DFT results

With LDA, we obtain for Ru3Ni2 [P-3m1, No. 164] a near-Fermi-level density of states (DOS, window half-width ≈ 0.2 eV) of 1.310 states/eV per atom.
Calculations on MgSi3 [P-6m2] with PBEsol yield a near-Fermi-level density of states (DOS, window half-width ≈ 0.2 eV) of 0.397 states/eV per atom.
With PBEsol, we obtain for CoAgAlSb [Pmn21] a near-Fermi-level density of states (DOS, window half-width ≈ 0.2 eV) of 0.561 states/eV per atom.
Calculations on zinc-blende WC with PBE yield a near-Fermi-level density of states (DOS, window half-width ≈ 0.2 eV) of 0.515 states/eV per atom and a mean Fermi velocity ⟨vF⟩ of 4.469 10⁵ m/s.